{"compound": "amorphous ternary oxide containing indium and gallium in a mole ratio of 1 to 5", "system": "O atom (bonded to 3 Ga; 2.65 Å from the defect) at an O vacancy (charge 0; the missing O was bonded to 3 Ga; nearest metals Ga at 1.4 Å, Ga at 1.7 Å, Ga at 2.1 Å, Ga at 3.1 Å and Ga at 3.6 Å)", "method": "r²SCAN", "remark": "not checked against measurements; a learned potential made the glass; with the core hole its sign may differ", "initial-state chemical shift of the O 1s binding energy from its mean in the defect-free film [eV]": 0.08, "initial-state contribution to the O 1s binding energy shift, referenced to the same atom with no defect present [eV]": 0.22}
{"compound": "Tl atom dissolved interstitially in amorphous Al₂O₃", "system": "cell average, taking the minimum-energy configuration from each cell", "method": "r2SCAN+rVV10 on r2SCAN geometries", "remark": "not checked against measurements; a learned potential made the glass", "(3+/1+) thermodynamic transition level above the valence band edge [eV]": 0.15}
{"compound": "Bi at the Σ13 (431) symmetric tilt grain boundary about [-111] in fcc Cu", "system": "one solute per 0.98 nm² of boundary area", "method": "r²SCAN", "remark": "only its sign was checked against measurements", "Rice-Wang change in work of separation per solute atom, solute at its most stable site on either fracture surface (negative if embrittling) [eV]": -1.80, "ΔW_sep per unit area with the solute on its preferred fracture surface, at the most stable site [J m-2]": -0.29}
{"compound": "θ-alumina", "space_group": "No. 12", "system": "C hopping between interstitial positions, path: the lowest for long-range travel along one line, charge -2", "method": "r²SCAN", "remark": "not checked against measurements", "diffusion barrier at -1.5% volume change under isotropic (hydrostatic) strain [eV]": 1.242, "diffusion barrier at +1.5% volume change under isotropic (hydrostatic) strain [eV]": 1.390, "activation energy for migration under -2% biaxial strain in the (001) plane [eV]": 1.025, "E_m under [100] uniaxial stress at -1% strain [eV]": 1.199, "E_m under [100] uniaxial stress at +1% strain [eV]": 1.436}
{"compound": "amorphous Si3N4 with 4.3 NH2 and 4.3 NH per nm²", "system": "etch step (*N)3Si(NH2) + HF(g) + HF(g) → (*N)2SiF(NH2) + *NH + HF(g) (HF breaking the Si-N back bond, with a second HF as the proton's relay), at one SiN₄ unit with initial-state Si–N distances of 1.73, 1.73, 1.79 and 1.79 Å, lateral cell area 1.16 nm²", "method": "rev-vdW-DF2//r2SCAN+rVV10", "remark": "not checked against measurements; a proton is already shared or passed in the adsorbed state; one patch of a glass that a learned potential made; one site of one small amorphous model; the surface is metastable, as it has a lower form", "pre-reaction coadsorption energy of both molecules, negative when bound [eV]": -1.80}
{"compound": "transfer of one hydrogen atom from AlH(CH₃)₂* to the surface, leaving Al(CH₃)₂*, on NiAl(110) (Al/Ni-terminated, 3.2 preadsorbed PF₃/nm²)", "system": "in-plane cell area 0.94 nm²", "method": "RPBE//rev-vdW-DF2", "remark": "this method puts whole depositions too far uphill", "reaction energy relative to isolated adsorbed species, without coadsorbate interactions [eV]": -0.17}
{"compound": "Si(110), with one H on each top Si atom", "system": "ordered monolayer of the alkyne C6H10 (Si-H* + R-C≡CH → Si-CH=CHR*, R = butyl), 4.79 molecules per nm², 2 per cell", "method": "BEEF-vdW on rev-vdW-DF2 geometries", "remark": "not checked against measurements", "per-molecule reaction energy ΔE_r (from the uncoated surface and gaseous reactant, ΔE_r < 0 favorable) [eV]": -2.04}
{"compound": "amorphous multicomponent oxide with In, Ga and Zn cations in a mole ratio of 1:4:1", "system": "Ga atom (bonded to 5 O at 1.88 to 2.00 Å), melt-quench model no. 8, without defects", "method": "r²SCAN", "remark": "such values missed their lab check; a learned potential made the glass", "NQCC C_Q for Ga-71 [MHz]": 10.0, "asymmetry parameter of the nuclear quadrupole interaction": 0.10}
{"compound": "CF₂ adsorbed on the clean m-ZrO₂(001) surface", "system": "coverage 0.93 per nm², reacted: split into CF (on O and Zr) and F (on Zr), 1 C-F bond opened", "method": "HSE06-D3//r2SCAN+rVV10", "remark": "not checked against measurements; the surface is metastable, as it has a lower form; other products may be lower", "reactive adsorption energy from the gas (negative if exothermic) [eV]": -4.39}
{"compound": "SiCl₂SiCl₃* dissociation into SiCl₃* + SiCl₂* on the silicon-terminated (210) surface of HfSi (b < c < a setting)", "method": "rev-vdW-DF2", "remark": "not checked against measurements", "reaction energy relative to isolated adsorbed species, without coadsorbate interactions [eV]": -0.80}
{"compound": "gaseous IrH2F2", "system": "name: difluorodihydridoiridium", "method": "binary-encounter-Bethe (BEB) theory on G0W0 levels//ωB97X-D3(BJ)", "remark": "not checked against measurements", "maximum of the total ionization cross section σ_ion(E) for electron collisions [Å²]": 9.25, "position of the maximum in the electron ionisation cross-section [eV]": 92}
{"compound": "amorphous multicomponent oxide with In, Ga and Zn cations in a mole ratio of 4:1:1", "system": "O atom (bonded to 2 In and 1 Ga; 2.86 Å from the defect) at interstitial H (charge +1; as a hydroxyl; nearest metals Zn at 2.4 Å, Zn at 2.5 Å, In at 2.6 Å, Ga at 2.6 Å and Ga at 2.8 Å)", "method": "HSE06 on r2SCAN geometries", "remark": "such values missed their lab check; a learned potential made the glass", "oxygen-17 quadrupolar coupling C_Q [MHz]": 4.50}
{"compound": "Sn on Ga's site near the interface of amorphous Al2O3 on amorphous InGaZnO4", "system": "0.4 Å into the amorphous InGaZnO4 from interface 2, at a site bonded to 5 O", "method": "HSE", "remark": "one site in one model; shallow levels aren't counted", "only stable charge state within the gap of amorphous InGaZnO₄ [e]": 1}
{"compound": "Si2Cl6 adsorbed on Si-terminated NbSi2(10-12) precovered with 13.7 Si per nm²", "system": "1.53 nm² cell", "method": "r2SCAN+rVV10//rev-vdW-DF2", "remark": "the same calculation in rev-vdW-DF2 missed its lab check on clean surfaces; the layer has a lower arrangement that the search missed", "E_ad (negative = bound) [eV]": -0.60, "change in adsorption energy relative to the clean surface (positive = weaker binding) [eV]": -0.05}
{"compound": "aluminum arsenide", "system": "substitutional Si impurity at the Al site paired with a substitutional O impurity at the As site, charge 0, C3v symmetry, local vibrational mode: the 8th highest of 8, 2-fold degenerate, in a phonon gap", "method": "r²SCAN", "remark": "its lab check passed, but had no case like this", "harmonic ¹⁶O → ¹⁸O isotope shift for the defect O atom [1/cm]": -1.9}
{"compound": "bulk crystalline SrF₂", "space_group": "Fm-3m", "system": "etch reaction SrF2(s) + 2 CO(g) → SrF2(CO)2(g)", "method": "r2SCAN+rVV10", "energy of the overall reaction per atom removed [eV]": 3.94}
{"compound": "cobalt monosilicide", "space_group": "No. 198", "system": "free-standing 3.07 nm thick (100) film, 56-atomic-layer slab, Co/Si termination on both sides, each cleaved 1.32 Å above the next Co/Si layer, in-plane current along the less conductive <100> direction at 300 K", "method": "r²SCAN", "remark": "not checked against measurements; magnetic here, unlike the bulk, perhaps spuriously; functionals differ widely on its moments", "ballistic conductance per unit width for a Fermi level shift of -0.2 eV [G₀/nm]": 8.57, "ballistic conductance per unit width for a Fermi level shift of -0.1 eV [G₀/nm]": 5.33, "ballistic conductance per unit width for a Fermi level shift of +0.1 eV [G₀/nm]": 4.87, "ballistic conductance per unit width for a Fermi level shift of +0.2 eV [G₀/nm]": 5.73}
{"compound": "an O vacancy with added F near the interface of monoclinic HfO2(001) on amorphous SiO2", "system": "0.7 Å into the monoclinic HfO2 from interface 1", "method": "r²SCAN", "remark": "one site in one model; not checked against measurements", "energy required to remove the F atom to a free neutral atom at fixed defect charge +1 [eV]": 7.06, "binding energy (positive if bound) relative to a free F atom (Fermi level at the VBM of monoclinic HfO2) [eV]": 3.92, "binding energy (positive if bound) relative to a free F atom (Fermi level at mid-gap of monoclinic HfO2) [eV]": 6.22}
{"compound": "hexagonal lanthanum oxide", "system": "substitutional Al impurity at the La site, -1 charge state, slightly distorted from C3v to Cs", "method": "HSE06 at r2SCAN's lattice", "⟨d(Al–O)⟩ over 4 O neighbors of the defect Al [Å]": 1.794}
{"compound": "Al₂O₃/Al₀.₂₅Ga₀.₇₅N(0001) interface with a nearby oxygen vacancy", "system": "2.7 Å into the amorphous Al2O3 from interface 1, the Ga face, (0001), of Al0.25Ga0.75N against Al2O3, total charge +2, reaction: H in the O vacancy + H on a nearby anion → the vacancy + H2", "method": "HISS + transition-state theory with a kT/h prefactor", "remark": "one path at one site in one model; the products have a lower arrangement; not checked against measurements", "log10 of the ZPE-corrected reverse rate constant in s⁻¹ at 125 °C": 5.7, "log10 of the ZPE-corrected reverse rate constant in s⁻¹ at 400 °C": 8.9}
{"compound": "hydroxylated (001) surface of anatase TiO₂ with 4.7 terminal OH groups per nm²", "system": "surface O atom (bonded to 2 Ti, and to Ti of the adsorbate; 1.0 Å below the adsorbate-free surface's top heavy atom) beside the adsorbed product of the step O-H* + TiCl4 → O-TiCl3* + HCl, adsorption density 0.78 nm⁻²", "method": "r2SCAN+rVV10", "remark": "the real surface's full reconstruction is left out; the product may have lower forms", "smallest bond length d(O–Ti) [Å]": 1.92, "O-Ti bond length (max) [Å]": 2.06, "length of the O-Ti bond to the adsorbed species [Å]": 1.93}
{"compound": "Mo atom dissolved interstitially in amorphous As₂Se₃", "system": "total cell charge +3, mean over cells of the lowest-energy site", "method": "r²SCAN", "remark": "this method missed its lab check; a learned potential made the glass; the guest binds to a flaw of the glass in some cells", "shortest interatomic distance from Mo [Å]": 2.41}
{"compound": "Rh(111) (clean surface)", "system": "ordered monolayer of the alkyne C14H26 (R-C≡CH → RCC* + ½ H2, R = dodecyl), packing density 4.02 molecules/nm², 1 per supercell", "method": "rev-vdW-DF2", "remark": "not checked against measurements", "per-molecule reaction energy ΔE_r (from the uncoated surface and gaseous reactant, ΔE_r < 0 favorable) [eV]": -3.01, "reaction energy per unit area relative to the uncoated surface and gas-phase molecules (negative = favorable) [eV/nm²]": -12.1, "surface work function prior to functionalisation [eV]": 5.47}
{"compound": "lone Pd adatom at a B-type step edge on the Pd(111) surface", "method": "transition-state theory on RPBE with PBEsol's prefactor", "remark": "the same calculation in r2SCAN+rVV10 missed its lab check on barriers; the slab's magnetism may be an artefact", "jump rate per path over the step edge to the lower terrace at 25 °C [s⁻¹]": 3600, "jump rate per path over the step edge to the lower terrace at 100 °C [s⁻¹]": 210000, "jump rate per path over the step edge to the lower terrace at 250 °C [s⁻¹]": 2.1e+07, "jump rate per path over the step edge to the lower terrace at 400 °C [s⁻¹]": 2.7e+08}